Simulation summary

Compound  Space group  Theory  ΔHf [eV/atom]
PtCuBe  #63  DFT (r2SCAN)  -0.46
NaTl2  #191  DFT (r2SCAN)  -0.10
CoSeBr  Pmmn  r²SCAN+rVV10  -0.40
TlZnGaSe4  I-4  optB86b-vdW  -0.45